Calculated properties

| compound | space group | system | theory | remark | volume [Å³ per atom] |
|---|---|---|---|---|---|
| La<sub>2</sub>Ni<sub>4</sub>PdSi<sub>3</sub> | No. 115 | - | SevenNet-l3i5 (machine-learned potential) | - | 16.3 |
| B<sub>4</sub>NP<sub>2</sub>As | No. 25 | under 3 GPa | GFN1-xTB (tight binding) | doubtful: it relaxed to a cell whose proportions differ from the given one's by over 8% | 13.0 |
| IrPt<sub>2</sub>Al<sub>4</sub> | No. 12 | - | PET-OMAD-S (machine-learned potential) | - | 15.4 |
| Nb3P2 | P4/mbm | - | PET-MAD-S 1.6 (machine-learned potential) | - | 15.4 |